a Si vacancy near the interface of SiO2 on the polar faces of 4H-SiC (0.7 Å into the 4H-SiC from interface 1, the Si face, (0001), of 4H-SiC against SiO2) was studied in DFT-HSE06 (remark: one site in one model; a metastable level; includes a wider rearrangement of the stack; its rebonding leaves an atom further out short of a bond; a broken-symmetry spin state; this method missed its lab check), where its transition level above valence band of 4H-SiC (-1/-2) equals 2.06 eV.
a V_O–F complex near the Al2O3/4H-SiC(0001) interface (0.8 Å into the amorphous Al2O3 from interface 1, the Si face (0001) of 4H-SiC against Al2O3) was studied in HISS (remark: one site in one model; a metastable level in HSE06; includes a wider rearrangement of the stack; the same calculation in HSE06 missed its lab check), where its transition level above valence band of 4H-SiC (0/-1) equals 2.61 eV.